crystal  symmetry  system  theory  remark  result
trigonal Sr2Au7Ga12  P-3  -  r2SCAN  -  Drude plasma energy ħΩ_p 4.28 eV; Fermi-surface rms average of vF 6.33 ×10⁵ m/s; bulk resistivity × electron mean free path 18.1 ×10⁻¹⁶ Ω m²; plasma frequency along the direction where it is lowest 4.00 eV; ħω_p (max) 4.79 eV; figure of merit ρλ along the optimal transport axis 14.9 ×10⁻¹⁶ Ω m²
FeInF6  R-3  -  r2SCAN+U  -  separation of the two highest valence bands in the VBM spin channel 0.20 eV
monoclinic Au6Zn5Al  C2/m  -  r2SCAN  -  distance between the nearest gold and aluminum atoms 2.69 Å; distance between the nearest gold and zinc atoms 2.70 Å
BiS2  P21  -  r2SCAN+rVV10  -  C11 84.5 GPa; C12 9.2 GPa; C13 37.9 GPa; C22 72.3 GPa; C23 15.3 GPa; C33 76.9 GPa
cubic Mg7Sb  Fm-3m  -  r2SCAN  -  mean atomic volume 23 Å³/atom
orthorhombic La2YNi2  Cmmm  -  r2SCAN  -  C11 66.0 GPa; C12 49.2 GPa; C13 40.7 GPa; C22 68.6 GPa; C23 44.9 GPa; C33 77.7 GPa
cubic Ti2Co  Fd-3m  -  r2SCAN  -  Ti-3d N(EF) per eV per Ti atom 0.94; Co-3d N(EF) per eV per Co atom 0.41
orthorhombic V3Ru3Ir2  Pmmm  Mössbauer hyperfine parameters of 99Ru  r2SCAN  -  site-averaged isomer shift δIS (rel. to Ru metal) 0.04 mm/s
Cs5TlCl6  C2/m  -  r2SCAN+rVV10  -  main component Vzz of the EFG tensor at Tl 0.42 ×10²¹ V/m²; electric field gradient asymmetry η at the thallium nucleus 0.66
RbErSnTe3  P21/m  -  HSE06  4f levels left out  calculated smallest valence-to-conduction band separation at the same k-point 1.38 eV; calculated energy gap including spin-orbit interaction 1.24 eV; calculated minimum direct band gap with spin-orbit coupling 1.25 eV
trigonal SrIrV2O8  P-3m1  -  r2SCAN  -  Drude plasma energy ħΩ_p 0.94 eV; Fermi-surface rms average of vF 1.18 ×10⁵ m/s; bulk resistivity × electron mean free path 90.6 ×10⁻¹⁶ Ω m²; plasma frequency along the direction where it is lowest 0.05 eV; ħω_p (max) 1.15 eV; figure of merit ρλ along the optimal transport axis 60.6 ×10⁻¹⁶ Ω m²
tetragonal Ti3Rh4Zn  P4/mmm  -  r2SCAN  elastically unstable  C11 302 GPa; C12 132 GPa; C13 175 GPa; C33 265 GPa; C44 80.5 GPa; C66 -37.8 GPa